Calculated properties

The Mössbauer hyperfine parameters of 193Ir in IrRhNi in I4mm, tetragonal was studied in DFT-r2SCAN, where its Ir isomer shift δ (vs. Ir metal) equals 0.64 mm/s.
Within DFT-r2SCAN, Hf₂ON₂ in P1, triclinic is found to have a distance between the nearest hafnium and nitrogen atoms of 2.07 Å and a distance between the nearest hafnium and oxygen atoms of 2.13 Å.
Ni3RhGe4 in Pm was studied in DFT-r2SCAN, where its volume per atom equals 13.8 Å³/atom.
AgPd₂Ba₆ in P3̄1m, trigonal was studied in DFT-r2SCAN, where its volume-normalized absorption cross section of a small nanosphere in water (400–700 nm) equals 39 μm²/μm³ and its volume-normalized absorption cross section of a small nanosphere in water (700–1350 nm) equals 8.2 μm²/μm³.